Calculated properties

| Formula | Case | Theory | Remark | Interatomic distance from Te averaged over its first nearest neighbors (1NN) [angstrom] | Shortest distance from Te to an atom in its first coordination shell [angstrom] | Maximum Te–ligand bond length [angstrom] | Displacement of the Te atom from its ideal lattice site [angstrom] | Average distance from the original host atom to its nearest neighbors before substitution [angstrom] |
|---|---|---|---|---|---|---|---|---|
| InAlP2 (P-4m2) with Te on 1.56% of the P sites (3.4×10²⁰ cm⁻³) | ordered alloy, periodic array of neutral dopants, at the undoped r2SCAN lattice, site symmetry mm2 | r²SCAN | not checked against measurements | 2.751 | 2.676 | 2.826 | 0.04 | 2.463 |